Q: What does r2SCAN+rVV10 give for the reaction Ta-O + HBr → Ta-Br + H-O of one molecule with one Ta-O bond in Ta$_{2}$O$_{5}$ in non-crystalline form (product of attack on Ta with 5 O ligands, at one bond of length 1.89 Å selected for a low TS, leaving O attached to 2 Ta at 160° relative to the bond) (remark: a learned potential made the glass; the molecule splits at another bond first; the attacked bond doesn't fully break)?
A: The attacked-Ta Bader charge is 2.89 e, the leaving O Bader charge is -1.26 e, the Bader charge of the bromine from the molecule is -0.58 e and the transferred-H Bader charge is 0.65 e.